| Formula | Symmetry | Theory | Calculated minimum direct band gap [eV] |
|---|---|---|---|
| BaF$_{2}$MnO$_{4}$P | P2$_{1}$/c, no. 14 | r²SCAN+U | 1.70 |